First-principles data

With r2SCAN+rVV10, we obtain for an anatase cell of 8 TiO2 units with lanthanum replacing 2 of the titanium atoms and 2 Li in the interstices (most stable ordering identified (P-1), optimized at zero stress) (remark: not checked against measurements; the anatase cell is partly reconstructed) a fractional contribution of oxygen to the valence band edge of 0.98 and a Ti contribution to the conduction band minimum of 0.96. With r2SCAN+rVV10, we obtain for vacancy-compensated Pbcn-HfO2 containing 6.25 at.% Gd and 3.12 at.% Ce on a cation basis with 1.56% of its O sites empty (no applied stress, one SQS realization with cell contents Hf29Gd2CeO63) (remark: not checked against measurements; 4f levels left out) a calculated band gap Eg (counting any defect levels) of 2.37 eV. With r²SCAN, we obtain for substitutional N on the O site (N(O)) in C-type Sc2O3 (most stable geometry for each charge state) (remark: not checked against measurements) an E(-/0) - E_VBM of 1.46 eV, a pressure coefficient of the (0/-1) charge transition level with respect to the valence band edge of 5 meV/GPa and a d(EC − ET)/dp, 0/-1 level of 3 meV/GPa. Calculations on an O atom (bonded to 4 Zn; 3.65 Å from the defect) at interstitial H (charge -1; as a hydroxyl; nearest metals Zn at 2.4 Å, Zn at 2.4 Å, Zn at 2.6 Å, Zn at 2.6 Å and Zn at 2.7 Å) in amorphous Ga-Zn oxide (Ga:Zn = 1:5) with HSE06 on r2SCAN geometries (remark: such values missed their lab check; a learned potential made the glass; metals trap two of the electrons, and in HSE06 such forms are almost never as stable as charge +1; includes a lasting rearrangement of the glass; the sign means little, as η is near 1) yield a C_Q(¹⁷O) of -2.64 MHz. With rev-vdW-DF2, we obtain for B in place of one Mo atom 0.7 Å below the Mo(111) surface (remark: this method missed its lab check on pure metals) a substitution energy of B for Mo (B referenced to gas-phase BH3 minus 3/2 H2, Mo to solid Mo) of -0.58 eV and a segregation energy relative to the equivalent site 5.2 Å below the surface (negative if this site is favored) of -1.68 eV. Calculations on Si on Hf's site in HfZrO4 (Pc) (polar orthorhombic phase, Hf and Zr in alternate (001) planes, charge -1, spin 1/2, about C1 symmetry, nucleus: Zr with 7 O at 2.09 to 2.29 Å, 3.34 Å from the atom with the most spin) with HSE06 (remark: the isotropic part is numerically unsure by about 3 MHz; the isotropic part lacks core polarization) yield an isotropic component of the ⁹¹Zr hyperfine tensor of -6.37 MHz. Calculations on As in place of one Si atom 2.5 Å below the Si-terminated tetragonal MoSi2(112) surface with BEEF-vdW on rescaled rev-vdW-DF2 geometries (remark: the same calculation in rev-vdW-DF2 missed its lab check on pure metals) yield a substitution energy of As for Si (As referenced to gas-phase AsH3 minus 3/2 H2, Si to solid Si) of 0.11 eV and a segregation energy relative to the equivalent site 4.4 Å below the surface (negative if this site is favored) of 0.10 eV. Calculations on wurtzite Al0.83Sc0.17N with Ga on 8.33% of the cation sites (stress-free, one quasi-random Al36Sc8Ga4N48 cell) with r2SCAN+rVV10 yield an average Born effective charge of N perpendicular to the c axis of -2.65 e and a mean BEC of N along c of -2.81 e. Calculations on an In atom (neighbours O at 2.07, 2.08, 2.16 and 2.17 Å; nearest metal Zn at 3.09 Å; 1.92 Å from the defect) at an O vacancy (charge +1; the missing O was bonded to 2 In and 1 Ga; nearest metals Ga at 1.9 Å, In at 1.9 Å, In at 2.5 Å, Zn at 3.2 Å and In at 3.5 Å) in a-InGaZnO4 at a low density of 5.53 g/cm³ with LAK on r2SCAN geometries (remark: a learned potential made the glass; this form is never the stable one in HSE06) yield a s-like net spin within the atom's PAW radius of 0.030 electrons, an α minus β p-electron population in the atom's PAW sphere of 0.048 electrons and a local d spin magnetization in the PAW sphere of 0.013 electrons. With optB88-vdW//r2SCAN+rVV10, we obtain for the reaction O-H* + Ru(dmpd)2 → O-Ru(dmpd)* + Hdmpd (Ru(dmpd)2 = bis(2,4-dimethylpentadienyl)ruthenium) on amorphous SiO2 surface bearing 4.1 OH groups per nm² (A = 1.45 nm² per cell) (remark: r2SCAN+rVV10 missed its lab check on barriers; a higher saddle may lie on the way; a lower path may exist; one patch of a glass that a learned potential made; the saddle may be that of another motion; the slab has a lower form) an activation barrier from the adsorbed state of 1.24 eV and an energy of the transition state with respect to the separated reactants of -0.27 eV. Calculations on a Zn atom (bonded to 4 O at 1.93 to 1.94 Å) in non-crystalline In–Ga–Zn oxide with [In]:[Ga]:[Zn] = 1:3:2 (quenched structure 5, no defects) with LAK on r2SCAN geometries (remark: such values missed their lab check; a learned potential made the glass) yield a C_Q (e²qQ/h) of ⁶⁷Zn of 12.0 MHz. With HSE06, we obtain for a Ga atom (bonded to 4 As at 2.45 to 2.46 Å; 8.2 Å into the GaAs from the interface) in a stack of overlayer of Al2O3 on (001)-oriented GaAs terminated by arsenic atoms (remark: one small model of the interface) a ground-state IAO charge of Ga of 0.08 e. With r2SCAN+rVV10, we obtain for monolayer GeSe (SnS type) (biaxial strain of -2%, optimized from a polar starting geometry) (remark: not checked against measurements) an armchair lattice parameter aac of 4.523 Å, a lattice parameter in the zigzag direction of 3.697 Å, a vertical centre-to-centre distance between the highest and lowest atoms of 2.58 Å, an off-centre shift of the cations in the armchair direction of 0.518 Å, a 2D membrane stress in the armchair (AC) direction (+ tensile, − compressive) of -0.88 N/m and a 2D stress in the zigzag direction (tensile positive) of -1.57 N/m. With optB86b-vdW, we obtain for a 5-layer stack of WSe2 in AbA BcB CaC BcB CaC stacking (stacking written from the bottom layer up, anion sites capitalized) (remark: not checked against measurements) a lattice constant (fixed at the monolayer value) of 3.297 Å, an interlayer binding energy per van der Waals gap of 24.83 meV Å⁻², a ΔV (top vacuum − bottom vacuum) of -101.7 mV and a 2D electric polarization along the upward surface normal of -0.900 pC/m. Calculations on substitutional Pb on the Hf site (Pb(Hf)) in monoclinic HfO2 (P2_1/c, monoclinic) with HSE06 (remark: spin-orbit coupling matters here, and is left out; the host's gap may be too narrow) yield an E(2-/0) - E_VBM of 3.19 eV and an E_CBM - E(2-/0) of 2.49 eV. With r2SCAN+rVV10, we obtain for the reaction Ru(HCOO)* + HCOOH(g) → Ru(HCOO)2* + 0.5 H2(g) at the added Ru atom (originally bonded to 3 Ru) on Ru(0001) + adatom (surface area of 1.57 nm² per cell) (remark: not checked against measurements; its electronic state is in doubt) a reaction energy of the ligand's uptake of -1.32 eV. Calculations on the H–C complex (H(i)–C(N)) in sinoite (Si2N2O) (C1 geometry, q = 0) with PBEsol at r2SCAN's lattice yield a length of the defect's H-C bond of 1.116 Å. Calculations on the reaction Si-N + H2 → Si-H + H-N of one molecule with one Si-N bond in amorphous-phase Si3N4 (breaking one 1.79 Å bond, chosen for its low saddle-point energy, between an attacked Si with 4 N ligands and a leaving N linking 3 Si at 108° and 123° to the bond) with PBE0-D3(BJ) on r2SCAN+rVV10 geometries (remark: barely checked against measurements; a learned potential made the glass; other bonds change too; probably about 0.2 eV too low, to judge by coupled cluster on molecules) yield a reaction barrier measured from the free molecule and the empty glass of 1.36 eV and an ETS − E(lowest state of the molecule beside the bond) of 0.67 eV. With LDA on r2SCAN+rVV10 geometries, we obtain for a vacuum-separated ZrO2 (100) slab containing 8 cation planes and constructed from the tetragonal structure (space group P42/nmc) (indexed with a = 3.6 Å, b = 3.6 Å, c = 5.2 Å, coverage of 1 H2O per 37 Å² on each surface) (remark: not checked against measurements; it may have no barrier to the lower form; only metastable) a ΔE vs. bulk m-phase (P21/c) and free H2O at 0 K of 277.5 meV per cation. Calculations on CaPt2Ge2 (P4/nmm) (r2SCAN structure) with LAK + Boltzmann transport with a constant mean free path (remark: not checked against measurements) yield a transverse ordinary magnetoresistance Δρ/ρ0 (three-axis mean, B × mean free path = 100 T·nm) of 2.9 %, a transverse ordinary magnetoresistance Δρ/ρ0 (three-axis mean, B × mean free path = 1000 T·nm) of 79 %, a longitudinal Lorentz-force magnetoresistance Δρ/ρ0 (three-axis mean, B × mean free path = 100 T nm) of 1.1 % and a longitudinal Lorentz-force magnetoresistance Δρ/ρ0 (three-axis mean, B × mean free path = 1000 T nm) of 23 %. Calculations on Au on Si's site next to interstitial H in diamond cubic Si (Fd-3m) (charge 0, spin 1, about Cs symmetry, nucleus: Si with 1 H at 1.69 Å, 3 Si at 2.33 to 2.35 Å and 1 Au at 2.55 Å, 2.55 Å from the atom with the most spin) with PBEsol on HSE06 geometries (remark: the ground state is unsure; the isotropic part lacks core polarization) yield a ²⁹Si isotropic hf coupling (Axx + Ayy + Azz)/3 of -5.25 MHz and an A_dip(²⁹Si) (A∥ = A_iso + 2A_dip) of -4.90 MHz. Calculations on the gas-phase electron-impact dissociative ionization e + WO2Br2 → WOBr2⁺ + O + 2e with r2SCAN-D4//ωB97X-D3(BJ) (remark: not checked against measurements) yield a thermochemical onset at 0 K of 15.62 eV. Calculations on the reaction B-O + H2 → B-H + H-O of one molecule with one B-O bond in Si28B6P4O75 glass (a borophosphosilicate with Si, B and P in the atomic proportions 14:3:2) (one representative bond, r = 1.35 Å, attacked atom B (neighbors O ×3), leaving atom O (neighbors B ×1, Si ×1, bond angle 142°)) with PBE0-D3(BJ) on r2SCAN+rVV10 geometries (remark: not checked against measurements; the glass is a bond-switching model) yield a ΔE(free molecule + empty glass → pre-reaction complex) of -0.12 eV. Calculations on the aqueous cleavage of the Si-O bond of Si(OH)3-OSi(OH)3 (a cluster model of SiO2) by acetic acid (3 further explicit waters, etchant at 1 mol/L, associative path) with ωB97M-V/SMD//B3LYP-D4 (remark: this method missed its lab check; the change with temperature is unreliable) yield an activation free energy at 80 °C (largest rise from the reactants or any earlier minimum) of 84.7 kJ mol⁻¹ and a log10(k_Eyring/s⁻¹) per bond at 80 °C with 1 mol/L etchant of 0.3.